Simulation summary

DFT-HSE06 predicts that Cu4PdSb (F-43m, no. 216) ([001], [110] shear strain component = +3.38%) has an electronic density of states near the Fermi level (within about 0.2 eV) of 0.347 states/eV per atom, a strain energy of 2.438 meV/atom and a shear stress of 1.657 GPa.
optB88-vdW gives LaCuGa2Al (Imm2) an electronic density of states near the Fermi level (within about 0.2 eV) of 0.267 states/eV per atom.
revTPSS gives CuRhHfSi2 (I-4m2, no. 119) an electronic density of states near the Fermi level (within about 0.2 eV) of 0.402 states/eV per atom.
DFT-HSE06 gives PdCuAs (P4/nmm, no. 129) an electronic density of states near the Fermi level (within about 0.2 eV) of 0.348 states/eV per atom.
WC predicts that epsilon-elemental iron has an electronic density of states near the Fermi level (within about 0.2 eV) of 1.181 states/eV per atom and a ⟨vF⟩ of 3.678 10⁵ m/s.
SCAN predicts that Ga2LaMg (P4/mmm, no. 123) has an electronic density of states near the Fermi level (within about 0.2 eV) of 0.438 states/eV per atom.
DFT-PBEsol predicts that ZnBaGe (P63/mmc, no. 194) has an electronic density of states near the Fermi level (within about 0.2 eV) of 0.297 states/eV per atom.
vdW-DF3-opt1 gives Sc2PBi (P63/mmc, no. 194) (at p = 2 GPa) an electronic density of states near the Fermi level (within about 0.2 eV) of 0.619 states/eV per atom.